crystal & symmetry & case & functional & result \\
\hline
ordered In₀.₂Sc₀.₈N & I4/m, #87 & +1.5% (001) biaxial strain & PBEsol & volume 11.7 Å³ per atom \\
Zr2TiNi4Si4 & Imm2 & - & PBEsol & volume 13.5 Å³ per atom \\
C₃₄H₄₄ & P1̄, #2 & - & HSE06+D3 & calculated smallest direct gap 2.186 eV \\
Ta3W2Mo & Cmmm & - & PET-OMat-S (machine-learned potential) & formation energy -0.12 eV per atom \\
K₅AgO₂Se & P4/mmm, #123 & -1% uniaxial strain parallel to [001] & LDA & electron effective mass 0.50 electron masses \\
MgIn₂S₃ & P3̄m1, #164 & - & PET-OMat-S (machine-learned potential) & shear modulus (Hill average) 27.06 GPa; Young's modulus (Hill average) 70.49 GPa; elastic constant C11 97.53 GPa; elastic constant C12 39.40 GPa; elastic constant C13 41.04 GPa; elastic constant C33 97.01 GPa \\
CeNI & - & sheet & PBEsol & ionization energy 6.00 eV \\
SiC₂N₄ & Pn3̄m, #224 & - & r2SCAN & onset of strong absorption (10 per μm) 4.919 eV; reflectance at 589 nm 6.650 %; refractive index at 589 nm 1.695; extinction coefficient at 589 nm 0.000; refractive index at 193 nm 1.670; extinction coefficient at 193 nm 1.277 \\